DFT results

Calculations on the recoil ejection of SiH from the surface of Si0.5Ge0.5(100)-(2×1), with one H on each dimer atom (kick along the outward normal to the group SiH as a whole, which has 3 Si-Ge bonds to the surface and whose Si lies 1.47 Å below the highest atom, 1.22 nm² cell at 0 K, one trajectory after a recoil of 8.318 eV) with r²SCAN molecular dynamics yield a F_restoring on SiH at t = 7.36 fs of 3.42 eV/Å, a F_restoring on SiH at t = 15.29 fs of 4.48 eV/Å, a F_restoring on SiH at t = 24.3 fs of 2.97 eV/Å, a F_restoring on SiH at t = 35.74 fs of 1.58 eV/Å, a F_restoring on SiH at t = 50.16 fs of 1.16 eV/Å and a F_restoring on SiH at t = 68.51 fs of 0.37 eV/Å.